Computed values

r2SCAN meta-GGA run on As3 Co4 Ge1 (Pm, no. 6) (remark: the magnetic order is undecided) finished: net magnetic moment μ = 0.1 Bohr magnetons per atom
r2SCAN meta-GGA run on Sc2Zr2Tl4C3 (P-3m1), (0001) surface finished: electron work function = 3.3 eV
r2SCAN meta-GGA run on Ba1 Pd1 Sr1 (Pnma, no. 62) finished: formation energy = -0.4 eV/atom
r2SCAN meta-GGA run on Au2 Hf3 N6 Zr4 (R-3m, no. 166) finished: bulk modulus B0 = 212 GPa
r2SCAN meta-GGA run on Co2 Ni1 Ti1 (P4/mmm, no. 123) finished: bulk modulus B0 = 192 GPa
DFT (PBEsol) run on O5 Ti4 (I4/m, no. 87) finished: bulk modulus B0 = 220 GPa
r2SCAN meta-GGA run on Ba3 Ga2 O9 W1 (P-3m1, no. 164) finished: net magnetic moment μ = 0.0 Bohr magnetons per atom
r2SCAN meta-GGA run on NiMoN2 (P-6m2) (remark: the magnetic order is undecided) finished: maximum local moment m_max = 0.14 Bohr magnetons, magnetization = 0.11 T, magnitude of the spin polarisation P at the Fermi energy = 20 %, energy by which FM order is favored over the best competing order = 0.3 meV per magnetic atom